First-principles data

PET-OMat-S (machine-learned potential) run on trigonal WVN₂ in P3m1 (remark: without LO-TO splitting) finished: highest-frequency Γ mode without LO–TO splitting = 627 cm⁻¹